Calculated properties

## Ag2PbHg2O4 [P4/nbm]
r2SCAN+rVV10 results
total magnetic moment per atom: 0.00 μB/atom

## Cs2LuInBr6 [No. 14]
r2SCAN+rVV10 results
total magnetic moment per atom: 0.00 μB/atom

## ordered Hf0.2Ti0.8Te2 [No. 164]
r2SCAN+D4 results
density: 6.42 g/cc
energy relative to competing phases: 7 meV atom⁻¹
DOS at the Fermi level: 0.37 per eV per atom

## LiCaP [No. 62]
PBE results
mean atomic volume: 19.1 Å³/atom

## Hf4Ta2V7Mo5 [No. 12]
PBE results
shear modulus: 58.7 GPa
modulus of elasticity: 159 GPa

## Sr3Cd2As4 [No. 12]
r2SCAN+rVV10 results
density: 5.50 g/cc
energy relative to competing phases: 9 meV atom⁻¹
cohesive energy (E_coh): 3.31 eV per atom
DOS at the Fermi level: 0.09 per eV per atom

## chromium vanadate [No. 30]
r2SCAN+U results
maximum local magnetic moment: 2.37 μB
magnetization: 0.60 T
energy by which FM order is favored over the best competing order: 10.9 meV per magnetic atom
experimental value: CrVO4 (Cmcm): ordered moment 2.1 μB (for Cr, 4.2 K)

## Na2Te [Fm-3m]
G0W0 from r2SCAN, before the exciton results
computed Eg (G0W0, no excitonic correction): 4.02 eV

## gallium oxychloride [No. 58]
rev-vdW-DF2 results
enthalpy of formation: -1.59 eV per atom

## BaNi2SiP3 [No. 131]
r²SCAN results
density: 4.95 g/cc
energy relative to competing phases: 71 meV atom⁻¹
cohesive energy (E_coh): 4.41 eV per atom
DOS at the Fermi level: 0.30 per eV per atom

## Y2Mn2O5N [No. 31]
r²SCAN results
mean atomic volume: 10.8 Å³/atom

## Mn2RhPt2 [I4mm]
PBE results
density: 13.97 g/cc
energy relative to competing phases: 39 meV atom⁻¹
cohesive energy (E_coh): 5.26 eV per atom
DOS at the Fermi level: 0.86 per eV per atom